First-principles data

At the TM level, Sr3Ga2O6 (I4/mmm) shows a hole effective mass (harmonic mean over directions) of 1.121 m_0.
At the SCAN level, Al4B3P7 (Imm2) shows a hole effective mass (harmonic mean over directions) of 0.326 m_0.
At the PBEsol+SOC level, NbReSe4 (Pm) shows a hole effective mass (harmonic mean over directions) of 1.048 m_0.
According to PBEsol, strontium nitride fluoride (Fd-3m) (remark: doubtful) has a hole effective mass (harmonic mean over directions) of 5.282 m_0.
According to r2SCAN, rock-salt strontium monoxide has a hole effective mass (harmonic mean over directions) of 0.884 m_0.
At the r2SCAN level, Pb3Cd2Se2Te3 (Immm) shows a hole effective mass (harmonic mean over directions) of 0.336 m_0.
At the r2SCAN level, cesium hexaiodoplatinate(IV) (Fm-3m) (-0.75% biaxial strain in the (111) plane) (remark: doubtful) shows a hole effective mass (harmonic mean over directions) of 0.895 m_0.
At the MVS level, strontium thioindate (I422) shows a hole effective mass (harmonic mean over directions) of 0.932 m_0.
According to PBEsol, copper aluminium disulphide (P42/m) has a hole effective mass (harmonic mean over directions) of 0.990 m_0, a polycrystalline shear modulus in the Voigt-Reuss-Hill approximation of 7.61 GPa, a polycrystalline Young's modulus (Hill) of 19.25 GPa, an elastic constant C11 of 20.09 GPa and an elastic constant C12 of 6.39 GPa. In experiments on CuAlS2 (I-42d), the hole mass is 1.1 m_e (single crystal, heavy holes, topmost valence band V1, from exciton translation mass 1.0-1.3, exciton reflectivity analysis).
According to PBEsol, Tl2NbSCl5 (I4mm) has a hole effective mass (harmonic mean over directions) of 0.641 m_0.
At the PBEsol level, K2Li2TiSe4 (C222) shows a hole effective mass (harmonic mean over directions) of 0.801 m_0 and a median ħω of optical transitions of 4.925 eV.
According to rVV10, β-acetonitrile (ethanenitrile) (at 4 GPa) (remark: doubtful) has a hole effective mass (harmonic mean over directions) of 1.320 m_0.
According to mTASK, tetragonal BiOBr (P4/nmm) has a hole effective mass (harmonic mean over directions) of 1.051 m_0 and a median ħω of optical transitions of 7.221 eV.
According to r2SCAN, strontium nickelate (P63mc) (-1.5% biaxial strain in the (11-20) plane) (remark: doubtful) has a hole effective mass (harmonic mean over directions) of 4.007 m_0.
According to PBEsol+D3(BJ), C2H8N2 (P21/c) (remark: doubtful) has a hole effective mass (harmonic mean over directions) of 1.520 m_0.
According to WC, In5Br4I (C2/m) (+2.4% shear strain between [001] and [010]) (remark: doubtful) has a hole effective mass (harmonic mean over directions) of 0.231 m_0.